At the rev-vdW-DF2 level, the surface reaction Ru(CH3CH(CH2)CH3)Cl3(ads) + H(ads) → RuCl3(ads) + CH3CH(CH3)CH3(ads) on Al/Ru-terminated RuAl(110) (remark: this method missed its lab check) shows an E_TS − E_IS, with the reactants adsorbed separately as the initial state of 0.95 eV.

According to r2SCAN+rVV10//rev-vdW-DF2, the SiH4* + Cl* → SiH3* + HCl* step on Si-terminated WSi2(112) (tetragonal phase) at 8.0 nm⁻² Cl precoverage (simulation cell of 1.24 nm² in the surface plane) (remark: the same calculation in rev-vdW-DF2 missed its lab check on clean surfaces' barriers; the surface itself rearranges; the layer rearranges into a lower form than its reference; the layer has a lower arrangement that the search missed; the barrier may be too high, as the path starts above the reactants' lowest state; the layer rearranges into a higher form than its reference, and a lower one may exist; may include a further rebuilding of the surface) has an E_TS − E_IS, with the reactants adsorbed separately as the initial state of 1.90 eV.

According to rev-vdW-DF2, the surface reaction Al(CH3)3Cl(ads) + Rh(PF3)2(ads) → Rh(CH3)(PF3)2(ads) + Al(CH3)2Cl(ads) on Rh(100) (remark: this method missed its lab check; a ligand is bound by another atom than usual; only an estimate, as no saddle converged) has an E_TS − E_IS, with the reactants adsorbed separately as the initial state of 0.60 eV.

At the optB88-vdW//rev-vdW-DF2 level, the reaction Ru(CH2CHCHCH2)(CO)3* + O* → Ru(CH2CHCHCH)(CO)3* + OH* on Ru(0001) precovered with 10.1 O per nm² (1.59 nm² cell) (remark: the same calculation in rev-vdW-DF2 missed its lab check on clean surfaces' barriers; a ligand is bound by another atom than usual) shows an E_TS − E_IS, with the reactants adsorbed separately as the initial state of 1.53 eV.

According to r2SCAN+rVV10//rev-vdW-DF2, the reaction Ni(CH2CHCH2)(Cp)* + O* → Ni(Cp)* + CH2CHCH2O* on Ni(111) (remark: the same calculation in rev-vdW-DF2 missed its lab check; the path may rise further; only an estimate, as no saddle converged) has an E_TS − E_IS, with the reactants adsorbed separately as the initial state of 0.24 eV.

According to RPBE//rev-vdW-DF2, ZrF4* + AlH2* → AlH2F* + ZrF3* on the Al-terminated D023 ZrAl3(110) surface has an E_TS − E_IS, with the reactants adsorbed separately as the initial state of 0.66 eV.

At the r2SCAN+rVV10//rev-vdW-DF2 level, NH3* + Br* -> NH2* + HBr* on Si/Ti-terminated C54 TiSi2 (131) (lattice parameters a < b < c) (remark: the same calculation in rev-vdW-DF2 missed its lab check) shows an E_TS − E_IS, with the reactants adsorbed separately as the initial state of 2.26 eV.

At the r2SCAN+rVV10//rev-vdW-DF2 level, the reaction MoH2Cp2* + H* → MoH2(Cp)* + CpH* on Mo(321) precovered with 10.8 H per nm² (1.67 nm² cell) (remark: the same calculation in rev-vdW-DF2 missed its lab check on clean surfaces' barriers; an adsorbate's ring lies on the surface, and has nearly left its metal; a lower path, on which other bonds change too, may exist; only an estimate, as no saddle converged) shows an E_TS − E_IS, with the reactants adsorbed separately as the initial state of 2.25 eV.

According to RPBE//rev-vdW-DF2, the reaction Co(Me-amd)* + H* → Co* + HMe-amd* on Co/Si-terminated CoSi2(110) (HMe-amd: N,N'-dimethylacetamidine, Me-amd: N,N'-dimethylacetamidinate) has an E_TS − E_IS, with the reactants adsorbed separately as the initial state of 1.07 eV.

At the r2SCAN+rVV10//rev-vdW-DF2 level, the elementary step Ir(hfac)* + H* → Ir* + Hhfac* on the Ir(111) surface (Hhfac: hexafluoroacetylacetone (enol), hfac: hexafluoroacetylacetonate) (remark: the same calculation in rev-vdW-DF2 missed its lab check; only an estimate, as no saddle converged) shows an E_TS − E_IS, with the reactants adsorbed separately as the initial state of 1.08 eV.

According to RPBE//rev-vdW-DF2, the reaction CH3C(CH2)(CH3)NH2* + O* → CH3C(CH)(CH3)NH2* + OH* on W(110) has an E_TS − E_IS, with the reactants adsorbed separately as the initial state of 1.40 eV.

At the optB88-vdW//rev-vdW-DF2 level, the reaction MoCl5* + SiI3* → MoCl4* + SiClI3* on Si-terminated hexagonal MoSi2(10-11) (remark: the same calculation in rev-vdW-DF2 missed its lab check; the surface itself rearranges; an adsorbate has partly split; the path may rise further; a much lower path may exist; only an estimate, as no saddle converged) shows an E_TS − E_IS, with the reactants adsorbed separately as the initial state of 1.52 eV.

According to optB88-vdW//rev-vdW-DF2, Ni(CH2CHCH2)2* + H* → Ni(CH2CHCH2)* + CH3CHCH2* on Si-terminated NiSi2(111) with a H precoverage of 7.8 per nm² (simulation cell of 1.15 nm² in the surface plane) (remark: the same calculation in rev-vdW-DF2 missed its lab check on clean surfaces' barriers; the layer rearranges into a higher form than its reference, and a lower one may exist; the barrier may be too low, as DFT didn't follow the whole path; DFT didn't follow the whole path) has an E_TS − E_IS, with the reactants adsorbed separately as the initial state of 0.36 eV.

According to optB88-vdW//rev-vdW-DF2, the reaction ZrI4* + SiCl3* → ZrI3* + SiCl3I* on Si-terminated ZrSi2(021) (axes c < a < b) (remark: the same calculation in rev-vdW-DF2 missed its lab check; only an estimate, as no saddle converged; the top lies below the separated reactants or products) has an E_TS − E_IS, with the reactants adsorbed separately as the initial state of 0.92 eV.

At the r2SCAN+rVV10//rev-vdW-DF2 level, the reaction Pt(MeCp)* + O* → Pt(cyclo[C(CH2)CHCHCHCH])* + OH* on Pt(111) (remark: the same calculation in rev-vdW-DF2 missed its lab check; the barrier may be too low, as DFT didn't follow the whole path) shows an E_TS − E_IS, with the reactants adsorbed separately as the initial state of 1.05 eV.

According to r2SCAN+rVV10//rev-vdW-DF2, the reaction SiH4* + F* → SiH3* + HF* on Si-terminated MnP-type RhSi(011) (axes b < a < c) precovered with 10.1 F per nm² (simulation cell of 1.58 nm² in the surface plane) (remark: the same calculation in rev-vdW-DF2 missed its lab check on clean surfaces' barriers; the surface itself rearranges; the layer rearranges into a lower form than its reference; an adsorbed state may be short-lived; it may split as it lands; the layer has a lower arrangement that the search missed; the barrier may be too high, as the path starts above the reactants' lowest state; may include a further rebuilding of the surface) has an E_TS − E_IS, with the reactants adsorbed separately as the initial state of 2.42 eV.